Calculations on the gas-phase TS connecting the reactants MoF6 and Si(NH2)4 with the products Mo(NH2)F5 and SiF(NH2)3 (singlet path; second reactant: a molecular model of an amino group; surface modeled: silicon nitride) with ωB97X-D3(BJ) yield an absolute frequency of the imaginary mode of 115 1/cm and a sum of Hirshfeld atomic charges Σq over the fragment from reactant 1 of -0.14 e.